Computed values

Formula	Symmetry	System	Method	min. E<sub>g</sub>^dir (G0W0, r2SCAN start) [eV]	Difference between the direct and fundamental band gaps (G0W0 from r2SCAN) [eV]
monoclinic GaMoO<sub>4</sub>	C2/m	start: r²SCAN	G0W0@r2SCAN	2.10	0.23